Relaxed structures from a DFT study of PtAl2 (Fm-3m); fluorite-type structure, in biaxial tension in (100)

They can include metastable forms, forms that only their symmetry keeps from distorting, and reference structures, such as a clean host or a free molecule. Many lattices were held, and may come from another functional.

The crystal (PtAl2), relaxed in r2SCAN with its biaxial tensile strain held at 0.8% and its other strains free:
{"group": "I4/mmm", "cell": {"a": 4.205, "c": 5.842}, "sites": [["Al", "4d", 0, 0.5, 0.25], ["Pt", "2a", 0, 0, 0]]}

The crystal (PtAl2), relaxed in r2SCAN with its biaxial tensile strain held at 2% and its other strains free:
{"group": "I4/mmm", "cell": {"a": 4.255, "c": 5.762}, "sites": [["Al", "4d", 0, 0.5, 0.25], ["Pt", "2a", 0, 0, 0]]}

The crystal (PtAl2), relaxed in r2SCAN with its biaxial tensile strain held at 4% and its other strains free:
{"group": "I4/mmm", "cell": {"a": 4.338, "c": 5.648}, "sites": [["Al", "4d", 0, 0.5, 0.25], ["Pt", "2a", 0, 0, 0]]}

The crystal (PtAl2), relaxed in r2SCAN with its biaxial tensile strain held at 6% and its other strains free:
{"group": "I4/mmm", "cell": {"a": 4.421, "c": 5.556}, "sites": [["Al", "4d", 0, 0.5, 0.25], ["Pt", "2a", 0, 0, 0]]}

The crystal (PtAl2), relaxed in r2SCAN with its biaxial tensile strain held at 8% and its other strains free:
{"group": "I4/mmm", "cell": {"a": 4.505, "c": 5.472}, "sites": [["Al", "4d", 0, 0.5, 0.25], ["Pt", "2a", 0, 0, 0]]}

The crystal (PtAl2), relaxed in r2SCAN with its biaxial tensile strain held at 10% and its other strains free:
{"group": "I4/mmm", "cell": {"a": 4.588, "c": 5.402}, "sites": [["Al", "4d", 0, 0.5, 0.25], ["Pt", "2a", 0, 0, 0]]}

The crystal (PtAl2), relaxed in r2SCAN with its biaxial tensile strain held at 12% and its other strains free:
{"group": "I4/mmm", "cell": {"a": 4.672, "c": 5.34}, "sites": [["Al", "4d", 0, 0.5, 0.25], ["Pt", "2a", 0, 0, 0]]}

The crystal (PtAl2), relaxed in r2SCAN with its biaxial tensile strain held at 14% and its other strains free:
{"group": "I4/mmm", "cell": {"a": 4.755, "c": 5.277}, "sites": [["Al", "4d", 0, 0.5, 0.25], ["Pt", "2a", 0, 0, 0]]}

The crystal (PtAl2), relaxed in r2SCAN with its biaxial tensile strain held at 16% and its other strains free:
{"group": "I4/mmm", "cell": {"a": 4.839, "c": 5.225}, "sites": [["Al", "4d", 0, 0.5, 0.25], ["Pt", "2a", 0, 0, 0]]}

The crystal (PtAl2), relaxed in r2SCAN with its biaxial tensile strain held at 18% and its other strains free:
{"group": "I4/mmm", "cell": {"a": 4.922, "c": 5.179}, "sites": [["Al", "4d", 0, 0.5, 0.25], ["Pt", "2a", 0, 0, 0]]}

The crystal (PtAl2), relaxed in r2SCAN with its biaxial tensile strain held at 20% and its other strains free:
{"group": "I4/mmm", "cell": {"a": 5.005, "c": 5.149}, "sites": [["Al", "4d", 0, 0.5, 0.25], ["Pt", "2a", 0, 0, 0]]}

The crystal (PtAl2), relaxed in r2SCAN with its biaxial tensile strain held at 22% and its other strains free:
{"group": "I4/mmm", "cell": {"a": 5.089, "c": 5.114}, "sites": [["Al", "4d", 0, 0.5, 0.25], ["Pt", "2a", 0, 0, 0]]}

The crystal (PtAl2), relaxed in r2SCAN with its biaxial tensile strain held at 26% and its other strains free:
{"group": "I4/mmm", "cell": {"a": 5.256, "c": 5.058}, "sites": [["Al", "4d", 0, 0.5, 0.25], ["Pt", "2a", 0, 0, 0]]}

The crystal (PtAl2), relaxed in r2SCAN with its biaxial tensile strain held at 28% and its other strains free:
{"group": "I4/mmm", "cell": {"a": 5.339, "c": 5.039}, "sites": [["Al", "4d", 0, 0.5, 0.25], ["Pt", "2a", 0, 0, 0]]}

The crystal (PtAl2), relaxed in r2SCAN with its biaxial tensile strain held at 30% and its other strains free:
{"group": "I4/mmm", "cell": {"a": 5.423, "c": 5.016}, "sites": [["Al", "4d", 0, 0.5, 0.25], ["Pt", "2a", 0, 0, 0]]}

The crystal (PtAl2), relaxed in r2SCAN with its biaxial tensile strain held at 24% and its other strains free:
{"group": "I4/mmm", "cell": {"a": 5.172, "c": 5.083}, "sites": [["Al", "4d", 0, 0.5, 0.25], ["Pt", "2a", 0, 0, 0]]}

The crystal (PtAl2), relaxed in PBEsol with its biaxial tensile strain held at 0.8% and its other strains free:
{"group": "I4/mmm", "cell": {"a": 4.203, "c": 5.838}, "sites": [["Al", "4d", 0, 0.5, 0.25], ["Pt", "2a", 0, 0, 0]]}

The crystal (PtAl2), relaxed in PBEsol with its biaxial tensile strain held at 2% and its other strains free:
{"group": "I4/mmm", "cell": {"a": 4.253, "c": 5.758}, "sites": [["Al", "4d", 0, 0.5, 0.25], ["Pt", "2a", 0, 0, 0]]}

The crystal (PtAl2), relaxed in PBEsol with its biaxial tensile strain held at 4% and its other strains free:
{"group": "I4/mmm", "cell": {"a": 4.336, "c": 5.644}, "sites": [["Al", "4d", 0, 0.5, 0.25], ["Pt", "2a", 0, 0, 0]]}

The crystal (PtAl2), relaxed in PBEsol with its biaxial tensile strain held at 6% and its other strains free:
{"group": "I4/mmm", "cell": {"a": 4.419, "c": 5.55}, "sites": [["Al", "4d", 0, 0.5, 0.25], ["Pt", "2a", 0, 0, 0]]}

The crystal (PtAl2), relaxed in PBEsol with its biaxial tensile strain held at 8% and its other strains free:
{"group": "I4/mmm", "cell": {"a": 4.503, "c": 5.466}, "sites": [["Al", "4d", 0, 0.5, 0.25], ["Pt", "2a", 0, 0, 0]]}

The crystal (PtAl2), relaxed in PBEsol with its biaxial tensile strain held at 10% and its other strains free:
{"group": "I4/mmm", "cell": {"a": 4.586, "c": 5.393}, "sites": [["Al", "4d", 0, 0.5, 0.25], ["Pt", "2a", 0, 0, 0]]}

The crystal (PtAl2), relaxed in PBEsol with its biaxial tensile strain held at 12% and its other strains free:
{"group": "I4/mmm", "cell": {"a": 4.67, "c": 5.336}, "sites": [["Al", "4d", 0, 0.5, 0.25], ["Pt", "2a", 0, 0, 0]]}

The crystal (PtAl2), relaxed in PBEsol with its biaxial tensile strain held at 14% and its other strains free:
{"group": "I4/mmm", "cell": {"a": 4.753, "c": 5.272}, "sites": [["Al", "4d", 0, 0.5, 0.25], ["Pt", "2a", 0, 0, 0]]}

The crystal (PtAl2), relaxed in PBEsol with its biaxial tensile strain held at 16% and its other strains free:
{"group": "I4/mmm", "cell": {"a": 4.836, "c": 5.221}, "sites": [["Al", "4d", 0, 0.5, 0.25], ["Pt", "2a", 0, 0, 0]]}

The crystal (PtAl2), relaxed in PBEsol with its biaxial tensile strain held at 18% and its other strains free:
{"group": "I4/mmm", "cell": {"a": 4.92, "c": 5.177}, "sites": [["Al", "4d", 0, 0.5, 0.25], ["Pt", "2a", 0, 0, 0]]}

The crystal (PtAl2), relaxed in PBEsol with its biaxial tensile strain held at 20% and its other strains free:
{"group": "I4/mmm", "cell": {"a": 5.003, "c": 5.147}, "sites": [["Al", "4d", 0, 0.5, 0.25], ["Pt", "2a", 0, 0, 0]]}

The crystal (PtAl2), relaxed in PBEsol with its biaxial tensile strain held at 22% and its other strains free:
{"group": "I4/mmm", "cell": {"a": 5.086, "c": 5.114}, "sites": [["Al", "4d", 0, 0.5, 0.25], ["Pt", "2a", 0, 0, 0]]}

The crystal (PtAl2), relaxed in PBEsol with its biaxial tensile strain held at 24% and its other strains free:
{"group": "I4/mmm", "cell": {"a": 5.17, "c": 5.086}, "sites": [["Al", "4d", 0, 0.5, 0.25], ["Pt", "2a", 0, 0, 0]]}

The crystal (PtAl2), relaxed in PBEsol with its biaxial tensile strain held at 28% and its other strains free:
{"group": "I4/mmm", "cell": {"a": 5.337, "c": 5.045}, "sites": [["Al", "4d", 0, 0.5, 0.25], ["Pt", "2a", 0, 0, 0]]}

The crystal (PtAl2), relaxed in PBEsol with its biaxial tensile strain held at 30% and its other strains free:
{"group": "I4/mmm", "cell": {"a": 5.42, "c": 5.026}, "sites": [["Al", "4d", 0, 0.5, 0.25], ["Pt", "2a", 0, 0, 0]]}

The crystal (PtAl2), relaxed in PBEsol with its biaxial tensile strain held at 32% and its other strains free:
{"group": "I4/mmm", "cell": {"a": 5.503, "c": 5.007}, "sites": [["Al", "4d", 0, 0.5, 0.25], ["Pt", "2a", 0, 0, 0]]}

The crystal (PtAl2), relaxed in PBEsol with its biaxial tensile strain held at 26% and its other strains free:
{"group": "I4/mmm", "cell": {"a": 5.253, "c": 5.063}, "sites": [["Al", "4d", 0, 0.5, 0.25], ["Pt", "2a", 0, 0, 0]]}

The crystal (PtAl2), relaxed in RPBE with its biaxial tensile strain held at 0.8% and its other strains free:
{"group": "I4/mmm", "cell": {"a": 4.26, "c": 5.918}, "sites": [["Al", "4d", 0, 0.5, 0.25], ["Pt", "2a", 0, 0, 0]]}

The crystal (PtAl2), relaxed in RPBE with its biaxial tensile strain held at 2% and its other strains free:
{"group": "I4/mmm", "cell": {"a": 4.311, "c": 5.835}, "sites": [["Al", "4d", 0, 0.5, 0.25], ["Pt", "2a", 0, 0, 0]]}

The crystal (PtAl2), relaxed in RPBE with its biaxial tensile strain held at 4% and its other strains free:
{"group": "I4/mmm", "cell": {"a": 4.395, "c": 5.72}, "sites": [["Al", "4d", 0, 0.5, 0.25], ["Pt", "2a", 0, 0, 0]]}

The crystal (PtAl2), relaxed in RPBE with its biaxial tensile strain held at 6% and its other strains free:
{"group": "I4/mmm", "cell": {"a": 4.48, "c": 5.625}, "sites": [["Al", "4d", 0, 0.5, 0.25], ["Pt", "2a", 0, 0, 0]]}

The crystal (PtAl2), relaxed in RPBE with its biaxial tensile strain held at 8% and its other strains free:
{"group": "I4/mmm", "cell": {"a": 4.565, "c": 5.536}, "sites": [["Al", "4d", 0, 0.5, 0.25], ["Pt", "2a", 0, 0, 0]]}

The crystal (PtAl2), relaxed in RPBE with its biaxial tensile strain held at 10% and its other strains free:
{"group": "I4/mmm", "cell": {"a": 4.649, "c": 5.464}, "sites": [["Al", "4d", 0, 0.5, 0.25], ["Pt", "2a", 0, 0, 0]]}

The crystal (PtAl2), relaxed in RPBE with its biaxial tensile strain held at 12% and its other strains free:
{"group": "I4/mmm", "cell": {"a": 4.734, "c": 5.404}, "sites": [["Al", "4d", 0, 0.5, 0.25], ["Pt", "2a", 0, 0, 0]]}

The crystal (PtAl2), relaxed in RPBE with its biaxial tensile strain held at 14% and its other strains free:
{"group": "I4/mmm", "cell": {"a": 4.818, "c": 5.338}, "sites": [["Al", "4d", 0, 0.5, 0.25], ["Pt", "2a", 0, 0, 0]]}

The crystal (PtAl2), relaxed in RPBE with its biaxial tensile strain held at 16% and its other strains free:
{"group": "I4/mmm", "cell": {"a": 4.903, "c": 5.287}, "sites": [["Al", "4d", 0, 0.5, 0.25], ["Pt", "2a", 0, 0, 0]]}

The crystal (PtAl2), relaxed in RPBE with its biaxial tensile strain held at 18% and its other strains free:
{"group": "I4/mmm", "cell": {"a": 4.987, "c": 5.243}, "sites": [["Al", "4d", 0, 0.5, 0.25], ["Pt", "2a", 0, 0, 0]]}

The crystal (PtAl2), relaxed in RPBE with its biaxial tensile strain held at 20% and its other strains free:
{"group": "I4/mmm", "cell": {"a": 5.072, "c": 5.209}, "sites": [["Al", "4d", 0, 0.5, 0.25], ["Pt", "2a", 0, 0, 0]]}

The crystal (PtAl2), relaxed in RPBE with its biaxial tensile strain held at 22% and its other strains free:
{"group": "I4/mmm", "cell": {"a": 5.156, "c": 5.176}, "sites": [["Al", "4d", 0, 0.5, 0.25], ["Pt", "2a", 0, 0, 0]]}

The crystal (PtAl2), relaxed in RPBE with its biaxial tensile strain held at 26% and its other strains free:
{"group": "I4/mmm", "cell": {"a": 5.325, "c": 5.123}, "sites": [["Al", "4d", 0, 0.5, 0.25], ["Pt", "2a", 0, 0, 0]]}

The crystal (PtAl2), relaxed in RPBE with its biaxial tensile strain held at 28% and its other strains free:
{"group": "I4/mmm", "cell": {"a": 5.41, "c": 5.105}, "sites": [["Al", "4d", 0, 0.5, 0.25], ["Pt", "2a", 0, 0, 0]]}

The crystal (PtAl2), relaxed in RPBE with its biaxial tensile strain held at 30% and its other strains free:
{"group": "I4/mmm", "cell": {"a": 5.494, "c": 5.086}, "sites": [["Al", "4d", 0, 0.5, 0.25], ["Pt", "2a", 0, 0, 0]]}

The crystal (PtAl2), relaxed in RPBE with its biaxial tensile strain held at 24% and its other strains free:
{"group": "I4/mmm", "cell": {"a": 5.241, "c": 5.148}, "sites": [["Al", "4d", 0, 0.5, 0.25], ["Pt", "2a", 0, 0, 0]]}
